| Formula | Case | Functional | Remark | net growth per cycle (GPC) of Ru at 100 °C [atoms/nm²] |
|---|---|---|---|---|
| thermal ALD of Ru on Ru(0001) from Ru(cod)(CO)3, then H2 | doses: 10 Pa for 2 s then 100 Pa for 10 s, with 5 s purges, cod: 1,5-cyclooctadiene | a mean-field microkinetic model on rev-vdW-DF2 (worse than guessing on published processes) | this model missed its lab check; the model has no sink for the precursor's carbon, so any that stays limits growth; no growth of Ru; that may be false, as this functional puts deposition too far uphill | 0.00 |